Calculated properties

Formula; Symmetry; Functional; Result
titanium niobium aluminum nitride (TiNbAlN); P6̄m2; HSE06 hybrid DFT; computed VBM–CBM gap 0.0 eV
nickel germanide (NiGe₂); Fm3̄m; GGA-PBEsol; "c44 36.87 GPa; Poisson's ratio (Voigt–Reuss–Hill average) 0.371; polycrystalline P-wave velocity 4.829 km s⁻¹; transverse acoustic velocity v_T in polycrystalline form 2.186 km s⁻¹; Debye temperature from elastic constants 296.4 K"